First-principles data

PBEsol run on SnSiGe2 (P3m1), point defect Bi(Sn) (site 3 of 3), sublattice concentration 1/9 finished: substitution energy E_sub = 1.0 eV
optB86b-vdW run on WSSe (R3m), nanosheet, 1-layer slab (remark: doubtful) finished: E_vac − E_CBM = 3.4 eV
PBEsol run on HfNi2Si2 (I4/mmm) finished: DOS near E_F (about ±0.2 eV) = 0.516 states/eV per atom
r2SCAN run on molybdenum monocarbide, slab model of the (11-20) surface, thickness ~7 Å, Si replacing the outermost C atoms finished: DOS near E_F (about ±0.2 eV) = 0.568 states/eV per atom
HSE06@PBE run on AlCl3 (C2/m) finished: theoretical bandgap = 6.6 eV
SevenNet-l3i5 (machine-learned potential) run on Ba3Sc2O6 (I4/mmm) finished: atomic volume = 17 A^3/atom
SevenNet-l3i5+D3(BJ) (machine-learned potential) run on zinc metaphosphate (C2/c), (001) surface, 9.5 Å slab finished: γ_surf = 1.1 J/m^2
MS2 run on InGa3S4, nanosheet (remark: doubtful) finished: E_vac − E_CBM = 4.0 eV
HSE06@PBE run on Al2B3P5 (Cm), (010) surface, 6.8 Å slab finished: theoretical direct gap E_g,dir = 1.577 eV
r2SCAN run on HfCl4 (P2/c) finished: m_e* = 2.88 m0
PBE run on SnSi2Ge3 (P3m1), neutral Ge vacancy (next to 1 Si and 3 Sn), 24-atom cell finished: DOS near E_F (about ±0.4 eV) = 0.234 states/eV per atom
PBE+D3(BJ) run on InGaO2 (P3m1), sheet, 4 layers (remark: doubtful) finished: cleaving energy = 0.3 J/m^2